Simulation summary

[the study of doping limits (r²SCAN, against HSE06's band edges)] BiScO3 (R3c): p-type doping limit above the valence-band top = 1.18 eV, n-type doping limit below the conduction-band bottom = 1.45 eV
[r2SCAN] orthorhombic strontium metaniobate (SrNb2O6) (Pbcn), (110)-oriented surface: surface energy = 0.9 J/m²
[r2SCAN] G-phase Ti6Co7Al16: net magnetic moment = 0.1 μB per atom
[r²SCAN+rVV10] monoclinic CdZn2Se3 (Cc), neutral selenium vacancy (VSe): change of the net moment by a vacancy = 0.00 μB
[G0W0 from r²SCAN (with r²SCAN's spin-orbit coupling added)] BeTe (F-43m): calculated least direct gap by G0W0 with spin-orbit coupling = 4.74 eV, calculated excess of the least direct gap over the band gap by G0W0 with spin-orbit coupling = 1.80 eV
[r2SCAN] orthorhombic LaAsTe(102) surface (Pnma) (remark: may be polar): surface energy = 0.7 J/m²
[r²SCAN, against HSE06's band edges] monoclinic Mg2Si2As3P (C2), germanium substitutional on arsenic (GeAs): defect's donor level, below the conduction-band bottom = 1.76 eV, defect's acceptor level, above the valence-band top = 0.98 eV, defect's deepest level, from the nearer band edge = 0.86 eV, peak of the defect's emission = 0.77 eV, defect's classical barrier to capture = 0.72 eV
[r2SCAN] orthorhombic Cu6AlGe (Pmm2): bulk modulus = 148 GPa
[an optimally tuned hybrid (PBE-based)] tetragonal CsZn4P3 (P4/mmm): tuned share of exact exchange at short range = 21.5 %, spread of the Wannier function that it's tuned on = 4.00 Å²
[r2SCAN] monoclinic Ca2GaGeN (P21/m): bulk modulus = 61 GPa
[the study of adsorption in HSE06+D4 (starting from r²SCAN's structures)] Zr5Ge2Sb2 (Cmcm), (100) surface: adsorption energy of H by HSE06+D4 = -1.22 eV, adsorption energy of OH by HSE06+D4 = -2.205 eV, adsorption energy of H less that of OH by HSE06+D4 = 0.98 eV
[r2SCAN] monoclinic Li2SnO3 (C2/c): density = 5.03 g/cm³, energy above competing phases = -45 meV/atom, cohesive energy = 4.55 eV/atom [lab value: density = 4.98 g/cm³ (β, single crystal, X-ray density, X-ray diffraction)]
[r²SCAN+rVV10] cubic SiAs4S8 (F-43m): calculated least direct gap = 1.91 eV
[r²SCAN+U] tetragonal Ra2VO4 (I4/mmm): formation energy = -2.8 eV per atom
[r²SCAN+rVV10] CuGa11Se30 (P1): density = 5.04 g/cm³, energy above competing phases = 48 meV/atom, cohesive energy = 3.24 eV/atom
[r2SCAN] Ca2RuZn3 (R-3m), (01-12) surface: surface energy = 1.0 J/m²
[r²SCAN+rVV10] tetragonal Hg5Ga2Se8(001) surface (I-4m2) (remark: may be polar): surface energy = 0.9 J/m²
[G0W0 from r²SCAN, with the vacuum from r²SCAN] orthorhombic barium selenate (BaSeO4) (Pnma), (210)-oriented surface: electron affinity by G0W0 at the most stable face = 2.33 eV, ionisation energy by G0W0 at the most stable face = 9.83 eV
[r2SCAN] trigonal Cu3ScO6 (P-3m1): net magnetic moment = 0.0 μB per atom
[MS2] orthorhombic La4Ni3Rh (Pmm2): density = 7.79 g/cm³, states at Fermi level = 0.72 per eV per atom
[a learned potential, in random cells that it relaxed and DFT didn't] cubic NaLi2Sb (Fm-3m), pair: Li Na: ordering energy by a learned potential, in cells that it relaxed and DFT didn't = 62 meV per atom
[r2SCAN] ThFeAl4 (Pmma): spin polarisation of the current, negative for the minority spin = 0.00 %, lowest plasma frequency of any direction = 1.44 eV, highest plasma frequency of any direction = 2.06 eV, resistivity times mean free path = 52.2 10⁻¹⁶ Ω m², resistivity times mean free path, along the best axis = 43.5 10⁻¹⁶ Ω m², resistivity times mean free path, along the worst axis = 69.7 10⁻¹⁶ Ω m²
[r2SCAN] V6O13 (Fmmm) (remark: the magnetic order is undecided): net magnetic moment = 0.0 μB per atom
[r2SCAN] monoclinic Hf4Cd2O (C2/m): shear modulus = 61 GPa, Young's modulus = 157 GPa
[r²SCAN+rVV10] orthorhombic Y2Te5 (Cmcm): formation energy = -1.2 eV per atom
[r2SCAN] ScMg12 (I4/mmm), interstitial H: binding energy of one added H atom = 0.17 eV, volume that one added H atom takes up = 1.1 Å³, change of the cell's net moment with one H atom added = 0.00 μB
[r2SCAN] cubic Ba3SrO4 (Pm-3m): volume = 20 Å³ per atom
[HSE06] SnSiO3 (P2/c): calculated band gap = 3.4 eV
[r2SCAN] 2H Cu3Al martensite: formation energy = -0.2 eV per atom [lab value: Cu3Al (phase not stated): formation enthalpy = -16.8 kcal/mol, or -0.182 eV/atom (298 K)]
[r2SCAN] hexagonal Mo15S19 (P63/m) (remark: the magnetic order is undecided): largest atomic moment = 0.07 μB, magnetisation = 0.01 T, size of the spin polarisation at Fermi level = 17 %, lead of parallel spins over the best other order = 1 meV per magnetic atom
[an optimally tuned hybrid (PBE-based, with a spin-orbit correction)] trigonal Cd3Te2S (P3m1): calculated excess of the least direct gap over the band gap, by the optimally tuned hybrid = 0.00 eV
[G0W0 with the Bethe-Salpeter equation (from r²SCAN)] monoclinic Ag(SO2)(AsF6) (P21/c): calculated optical gap by G0W0 and the Bethe-Salpeter equation = 3.62 eV, energy of the lowest direct exciton by G0W0 and the Bethe-Salpeter equation = 3.62 eV, calculated binding energy of the exciton that the optical gap counts = 2.87 eV